[HSE06 (relaxed in HSE06)] extra H₂O molecule, whole or dissociated into two OH groups, in amorphous Ga-Zn oxide (Ga:Zn = 1:2), at a site beside a void where it rests at charge 0 as two hydroxyls, with O bonded to Ga at 1.92 Å, Zn at 2.00 Å, Zn at 2.19 Å, and O bonded to Ga at 1.86 Å, Zn at 1.95 Å (remark: a learned potential made the glass; not checked against measurements, and a related check on crystals missed; one site in one model): ΔE(molecule → 2 OH) = -0.24 eV